Formula; Symmetry; System; Theory; Remark; net magnetization [μ_B/atom]
TiVMo2Se4Te4; P3m1; 1 + 1 superlattice; HSE06; -; 0.09
Co₅Ir₅W₂; Pmma; superlattice with a 2 + 2 repeat; PBEsol; doubtful; 0.25
Al₄Co₆FeNi; Pmmm; superlattice with a 1 + 1 repeat; LDA; -; 0.56
Co₂InS₂; I4/mmm; -; r2SCAN; -; 0.37
Ba₂NbO₆Ru; Fm3̄m; -; PBEsol; -; 0.10
CrFeIr₆; Pmma; superlattice with a 2 + 2 repeat; PBEsol; not the ground state; 0.47
Al₂MnPd; P4/mmm; -; BEEF-vdW; -; 0.51
CuNi₂; P3̄m1; -; WC; -; 0.31